Computed values

Q: What does DFT (r2SCAN) give for Sc4Pd5Pt4 (I4/m)?
A: The absorption of a small sphere in water (400 to 700 nm) is 13 μm²/μm³ and the absorption of a small sphere in water (700 to 1350 nm) is 4.9 μm²/μm³.